Calculated properties

H-terminated 4H-SiC(000$\bar{1}$), neutral N atom on Si's site, 0.98 nm² cell by r2SCAN+rVV10 (remark: includes a rearrangement of the surface; the dopant has lost some of that site's bonds) → mean length of the N atom's bonds to the host (in the second atomic layer) 1.53 Å, mean length of the N atom's bonds to the host (in the fourth atomic layer) 1.58 Å
clean Si(001)-2×1, neutral N atom on Si's site, 2.36 nm² cell by r2SCAN+rVV10 → mean length of the N atom's bonds to the host (in the ninth atomic layer) 1.84 Å